Computed values

When the product complex of the gas-phase protolysis Ta((CH3)3CN)(N(CH3)2)3 + CH3OH → Ta((CH3)3CN)(N(CH3)2)2(CH3O) + HN(CH3)2 (singlet spin state) is calculated with r2SCAN-D4//ωB97X-D3(BJ) (remark: not checked against measurements), the enthalpy minus the summed enthalpies of the isolated reactants, all at 298 K is -112.8 kJ mol⁻¹.

We ran PW6B95-D3(BJ)//ωB97X-D3(BJ) on the initial complex formed between Sn(CH₃)₃(OH) and H₂O in the gas phase before protolytic cleavage to Sn(CH₃)₂(OH)₂ and CH₄ (singlet spin state) (remark: not checked against measurements) and found that its enthalpy minus the summed enthalpies of the isolated reactants, all at 298 K is -28.4 kJ mol⁻¹.

We ran PBE0-D3(BJ)//ωB97X-D3(BJ) on the encounter complex for gas-phase conversion of InF₃ and BCl₃ into InClF₂ and BCl₂F by ligand exchange (singlet spin state) (remark: not checked against measurements) and found that its enthalpy minus the summed enthalpies of the isolated reactants, all at 298 K is -36.7 kJ mol⁻¹.

We ran PW6B95-D3(BJ)//ωB97X-D3(BJ) on the reactant complex of the gas-phase oxidative addition Ir(Me-amd)(CO) + CH₃OH → IrH(Me-amd)(CH₃O)(CO) (singlet; Me-amd: N,N'-dimethylacetamidinate) (remark: not checked against measurements) and found that its enthalpy minus the summed enthalpies of the isolated reactants, all at 298 K is -106.7 kJ mol⁻¹.